Calculated properties

* cubic CdO₆Ra₂Re [Fm3̄m]: r²SCAN net magnetization 0.10 Bohr magnetons per atom
* rhombohedral C₂InTi₄ [R3̄m]: r²SCAN volume-normalised absorption cross-section of a small spherical particle in water over 400–700 nm 13 μm²/μm³, volume-normalised absorption cross-section of a small spherical particle in water over 700–1350 nm 5.5 μm²/μm³